Simulation summary

r2SCAN+rVV10 run on orthorhombic CrB(010)/cubic TaN(100) junction finished: work of separation = 3.72 J/m², shortest interatomic distance across the interface = 2.16 angstrom, CPD = 1.93 eV